Simulation summary

Task: estimate the HSE06 result for K₅NaO₂Cl₂ (space group Amm2).
Answer: theoretical band gap 2.66 eV

Task: estimate the HSE06 result for CsKTeO3 (space group P-3m1).
Answer: theoretical band gap 4.65 eV

Task: estimate the HSE06 result for CsRb₄SbTe (space group P4/mmm).
Answer: theoretical band gap 1.13 eV

Task: estimate the HSE06 result for TlCaI₃ (space group Cmcm).
Answer: theoretical band gap 4.09 eV

Q: What does DD-r2SCANH with spin-orbit coupling give for LiBiO₂ (space group Ibam)?
A: The theoretical band gap is 3.83 eV.

Task: estimate the r2SCAN result for SrSnS₂ (space group Pm).
Answer: theoretical band gap 0.73 eV

Q: What does HSE06 give for Pr₂ScIrO₆ (space group P2₁/c) (remark: 4f levels left out)?
A: The theoretical band gap is 3.63 eV.

Q: What does r2SCAN give for NaLaNb4O12 (space group Pmm2)?
A: The theoretical band gap is 2.72 eV.

Task: estimate the r2SCAN+rVV10 result for Ca₂YAgSe₄ (space group Cmmm).
Answer: theoretical band gap 2.07 eV

Task: estimate the r2SCAN result for Sc2WO6 (space group P212121).
Answer: theoretical band gap 3.53 eV

Task: estimate the DD-r2SCANH with spin-orbit coupling result for ordered In₀.₅Al₀.₅Cl₂ (space group I4₁/a).
Answer: theoretical band gap 6.50 eV

Q: What does HSE06 give for ZnGa4As4Te (space group Imm2)?
A: The theoretical band gap is 1.32 eV.